Formula; Functional; Remark; Result
a single Ag adatom on Nb(110); transition-state theory on r2SCAN+rVV10; this method missed its lab check on barriers; "hopping rate per path in the easiest direction at 25 °C 8.6e+07 s⁻¹; hopping rate per path in the easiest direction at 100 °C 5.6e+08 s⁻¹; hopping rate per path in the easiest direction at 250 °C 4.8e+09 s⁻¹; hopping rate per path in the easiest direction at 400 °C 1.6e+10 s⁻¹"
Mn single adatom on one-layer WS2, 1.5% biaxial stretch; transition-state theory on PBEsol with r2SCAN+rVV10's prefactor; "the same calculation in r2SCAN+rVV10 missed its lab check on barriers; a closer site of lower spin may have been missed; functionals disagree on its spin"; "hopping rate per path in the easiest direction at 25 °C 1.5e+06 s⁻¹; hopping rate per path in the easiest direction at 100 °C 3.1e+07 s⁻¹; hopping rate per path in the easiest direction at 250 °C 9.8e+08 s⁻¹; hopping rate per path in the easiest direction at 400 °C 6.6e+09 s⁻¹"
single P atom adsorbed on Ag(111); transition-state theory on r2SCAN+rVV10; "this method missed its lab check on barriers; only a scale, as the barrier is under 3 kT"; "hopping rate per path in the easiest direction at 250 °C 2.6e+11 s⁻¹; hopping rate per path in the easiest direction at 400 °C 4.9e+11 s⁻¹"
isolated Ni(ads) on biaxially strained Pt(111) (ε = −3%, compressive); transition-state theory on RPBE with r2SCAN+rVV10's prefactor; not checked against measurements; "hopping rate per path in the easiest direction at 25 °C 1.5e+09 s⁻¹; hopping rate per path in the easiest direction at 100 °C 6.8e+09 s⁻¹; hopping rate per path in the easiest direction at 250 °C 3.9e+10 s⁻¹; hopping rate per path in the easiest direction at 400 °C 1e+11 s⁻¹"
a single Ta adatom on Ir(110); transition-state theory on RPBE with PBEsol's prefactor; the same calculation in r2SCAN+rVV10 missed its lab check on barriers; "hopping rate per path in the easiest direction at 25 °C 0.047 s⁻¹; hopping rate per path in the easiest direction at 100 °C 25 s⁻¹; hopping rate per path in the easiest direction at 250 °C 31000 s⁻¹; hopping rate per path in the easiest direction at 400 °C 1.6e+06 s⁻¹"
a single Cu adatom on W(110) with Zn in a quarter of its top layer; transition-state theory on r2SCAN+rVV10; "not checked against measurements; the added element's arrangement is assumed; the prefactor is assumed, and may be tenfold off"; "hopping rate per path in the easiest direction at 25 °C 82000 s⁻¹; hopping rate per path in the easiest direction at 100 °C 4e+06 s⁻¹; hopping rate per path in the easiest direction at 250 °C 3.5e+08 s⁻¹; hopping rate per path in the easiest direction at 400 °C 4.6e+09 s⁻¹"
a single Hf adatom on Ti(0001); transition-state theory on r2SCAN+rVV10 with PBEsol's prefactor; "this method missed its lab check on barriers; only a scale, as the barrier is under 3 kT"; "hopping rate per path in the easiest direction at 25 °C 2e+11 s⁻¹; hopping rate per path in the easiest direction at 100 °C 2.9e+11 s⁻¹; hopping rate per path in the easiest direction at 250 °C 4.3e+11 s⁻¹; hopping rate per path in the easiest direction at 400 °C 5.4e+11 s⁻¹"
single hydrogen adatom on a bare InP(110) surface; transition-state theory on r2SCAN+rVV10; this method missed its lab check on barriers; "hopping rate per path in the easiest direction at 25 °C 2.7e-08 s⁻¹; hopping rate per path in the easiest direction at 100 °C 0.00042 s⁻¹; hopping rate per path in the easiest direction at 250 °C 26 s⁻¹; hopping rate per path in the easiest direction at 400 °C 12000 s⁻¹"
isolated In adatom on H-terminated Si(100)-(2×1) (one H per dimer atom); transition-state theory on HSE06//r2SCAN+rVV10 with r2SCAN+rVV10's prefactor; "the same calculation in r2SCAN+rVV10 missed its lab check on barriers; may depend on the cell and k-mesh"; "hopping rate per path in the easiest direction at 25 °C 5.8e+07 s⁻¹; hopping rate per path in the easiest direction at 100 °C 3.8e+08 s⁻¹; hopping rate per path in the easiest direction at 250 °C 3.3e+09 s⁻¹; hopping rate per path in the easiest direction at 400 °C 1.1e+10 s⁻¹"
a single Pt adatom on Ru(0001) under 1.5% of biaxial compression; transition-state theory on PBEsol with r2SCAN+rVV10's prefactor; not checked against measurements; "hopping rate per path in the easiest direction at 25 °C 1.8e+08 s⁻¹; hopping rate per path in the easiest direction at 100 °C 1.2e+09 s⁻¹; hopping rate per path in the easiest direction at 250 °C 9.3e+09 s⁻¹; hopping rate per path in the easiest direction at 400 °C 2.9e+10 s⁻¹"
isolated Co_ad on Cu(110) (biaxial tension, ε = 3%); transition-state theory on PBEsol with r2SCAN+rVV10's prefactor; "not checked against measurements; the adatom is metastable, as it's lower once it enters or rearranges the surface"; "hopping rate per path in the easiest direction at 25 °C 1.1e+07 s⁻¹; hopping rate per path in the easiest direction at 100 °C 1.3e+08 s⁻¹; hopping rate per path in the easiest direction at 250 °C 2.1e+09 s⁻¹; hopping rate per path in the easiest direction at 400 °C 1e+10 s⁻¹"
a single Ir adatom on Hf(0001); transition-state theory on r2SCAN+rVV10 with PBEsol's prefactor; "this method missed its lab check on barriers; the program warned about an electronic state; the slab's magnetism may be an artefact"; "hopping rate per path in the easiest direction at 25 °C 4.3e+06 s⁻¹; hopping rate per path in the easiest direction at 100 °C 6.2e+07 s⁻¹; hopping rate per path in the easiest direction at 250 °C 1.3e+09 s⁻¹; hopping rate per path in the easiest direction at 400 °C 7e+09 s⁻¹"